Simulation summary

r²SCAN run on LiTl2FeF6 [Fm-3m], neutral Fe vacancy, 40-atom cell finished: net spin moment of the cell = 14 μB, largest spin moment on one atom = 4.149 μB
r2SCAN+rVV10 run on roquesite (CuInS₂), Cr on the In site (Cr(In)), on 1 of 8 sublattice sites finished: net spin moment of the cell = 3 μB, largest spin moment on one atom = 3.176 μB
r2SCAN+rVV10 run on Cl₅CoCs₃ [I4/mcm, No. 140], neutral interstitial Li atom (Liᵢ), 36 atoms/cell finished: net spin moment of the cell = 11 μB, largest spin moment on one atom = 2.514 μB
GGA-PBEsol run on In₂N₃Sc [Cc, No. 9], Mg on the In site (Mg(In)) (site 2 of 2), on 1 of 12 sublattice sites (remark: doubtful) finished: net spin moment of the cell = 0.191 μB, largest spin moment on one atom = 0.033 μB
HISS run on AlCuNiZr [F4̄3m, No. 216], Fe on the Cu site (Fe(Cu)), on 1 of 8 sublattice sites (remark: doubtful) finished: net spin moment of the cell = 5.401 μB, largest spin moment on one atom = 2.473 μB
r²SCAN run on ilmenite-type NiO₃Ti, Fe on the Ti site (Fe(Ti)), on 1 of 8 sublattice sites (remark: not the ground state; doubtful) finished: net spin moment of the cell = 20 μB, largest spin moment on one atom = 3.629 μB
GGA-PBEsol run on MgO₅TiZr [Cm, No. 8], neutral Zr monovacancy (V(Zr)) (site 2 of 2), 48 atoms/cell finished: net spin moment of the cell = 4 μB, largest spin moment on one atom = 0.522 μB
AM05 run on chalcopyrite As₂MgSi [I4̄2d, No. 122], Y on the Mg site (Y(Mg)), on 1 of 16 sublattice sites (remark: doubtful) finished: net spin moment of the cell = 0.498 μB, largest spin moment on one atom = 0.128 μB
TASK run on Ga₄MgO₈Zn [R3m, No. 160], Cd on the Ga site (Cd(Ga)) (4-fold site), on 1 of 16 sublattice sites finished: net spin moment of the cell = 0.998 μB, largest spin moment on one atom = 0.058 μB
r2SCAN+rVV10 run on monoclinic As₂Te₃, Mn on the Te site (Mn(Te)) (site 3 of 3), on 1 of 18 sublattice sites (remark: doubtful: the moment doesn't fit the electron count, so bands are partly filled on this k-mesh) finished: net spin moment of the cell = 4 μB, largest spin moment on one atom = 4.240 μB
PBEsol+SOC run on AgLaSeTe [P2₁/c, No. 14], Co on the Ag site (Co(Ag)), 25% Co doping finished: net spin moment of the cell = 1.991 μB, largest spin moment on one atom = 1.734 μB, largest orbital moment on one atom, in size = 0.204 μB
rVV10 run on Hf₃S₇SeZr [Pm, No. 6], neutral S monovacancy (V(S)) (site 4 of 7), 24 atoms/cell (remark: doubtful) finished: net spin moment of the cell = 0.377 μB, largest spin moment on one atom = 0.037 μB
GGA-PBEsol run on Cu₂O [Pn3̄m, No. 224], As on the Cu site (As(Cu)), on 1 of 16 sublattice sites (remark: doubtful: the moment doesn't fit the electron count, so bands are partly filled on this k-mesh) finished: net spin moment of the cell = 0.964 μB, largest spin moment on one atom = 0.143 μB
MS-PBEl run on I₂KTl [R3̄m, No. 166], Pb on the Tl site (Pb(Tl)), on 1 of 7 sublattice sites finished: net spin moment of the cell = 0.999 μB, largest spin moment on one atom = 0.291 μB
r²SCAN run on BaTiO3 [Amm2], Ir substituting for Ti, 25% Ir finished: net spin moment of the cell = 1 μB, largest spin moment on one atom = 0.464 μB
GGA-PBEsol run on CsIrO₄Rb₂ [I4̄m2, No. 119], neutral O monovacancy (V(O)), 32 atoms/cell (remark: doubtful: the moment doesn't fit the electron count, so bands are partly filled on this k-mesh) finished: net spin moment of the cell = 7.711 μB, largest spin moment on one atom = 0.931 μB
BEEF-vdW run on wurtzite CdSe [P63mc], Ti substituting for Cd, 25% Ti finished: net spin moment of the cell = 1.959 μB, largest spin moment on one atom = 1.556 μB
SCAN run on pyrite-type GeN₂, Re on the Ge site (Re(Ge)), on 1 of 8 sublattice sites finished: net spin moment of the cell = 3 μB, largest spin moment on one atom = 2.378 μB
r2SCAN+D3(BJ)-ATM run on MgO, Rh on the Mg site (Rh(Mg)), on 1 of 27 sublattice sites finished: net spin moment of the cell = 1 μB, largest spin moment on one atom = 0.735 μB
vdW-DF2 run on BiSF [Pnma], neutral F interstitial, 24-atom cell finished: net spin moment of the cell = 1 μB, largest spin moment on one atom = 0.536 μB
HSEsol run on Fe₂NNiPt [P4/mmm, No. 123], Cd on the Ni site (Cd(Ni)), on 1 of 6 sublattice sites finished: net spin moment of the cell = 39.7 μB, largest spin moment on one atom = 3.257 μB
RS-DDH run on K₂LiSb [Cmcm, No. 63], neutral Sb monovacancy (V(Sb)), 32 atoms/cell finished: net spin moment of the cell = 1 μB, largest spin moment on one atom = 0.024 μB
r²SCAN run on InAl2BP4 [R3m], neutral B vacancy, 32-atom cell finished: net spin moment of the cell = 1.097 μB, largest spin moment on one atom = 0.180 μB
r²SCAN run on At₅K₄Na [R3̄m, No. 166], Se on the At site (Se(At)) (site 2 of 3), on 1 of 15 sublattice sites finished: net spin moment of the cell = 1 μB, largest spin moment on one atom = 0.819 μB